DFT results

DFT (r2SCAN) run on SrFe₂O₄ in No. 9 finished: formation energy = -2.15 eV/atom
r2SCAN+U run on Mn₂O₃(OH) in No. 4 finished: formation energy = -1.71 eV/atom
DFT (PBE) run on Cu2Ta4O11 in P1, no spin finished: formation energy = -2.35 eV/atom
optB86b-vdW run on SmHoIn₂O₆ in No. 38 finished: formation energy = -2.69 eV/atom
r2SCAN+U+rVV10 run on Mg3NiO4 in Pm-3m finished: formation energy = -2.61 eV/atom
DFT (PBE) run on YBiBr₆ in No. 43 finished: formation energy = -1.35 eV/atom
r2SCAN+rVV10 run on strontium triarsenide in No. 12 finished: formation energy = -0.67 eV/atom
DFT (r2SCAN) run on Sr₂CoIrO₆ in No. 12 finished: formation energy = -1.96 eV/atom